Calculated properties

At the DFT (LDA) level, a (11$\bar{2}$0)-oriented hexagonal CrMo$_2$VN$_4$ surface (P$\bar{6}$m2) (t$_{film}$ = 5.5 Å) (remark: doubtful: it includes the strain energy of another functional's geometry) shows a surface formation energy of 3.10 J m-2.